DFT results

Q: What does rev-vdW-DF2 give for SiH$_3$ on the (321) surface of molybdenum precovered with 3.0 (CH$_3$)$_3$CN species per nm² (1.67 nm² cell) (remark: the layer has a lower arrangement that the search missed; the search may have missed a lower arrangement of the layer)?
A: The shortest Si–Mo bond length between adsorbate and surface is 2.50 Å, the shortest H–Mo bond length between adsorbate and surface is 1.83 Å and the longest intra-adsorbate Si-H bond length is 1.75 Å.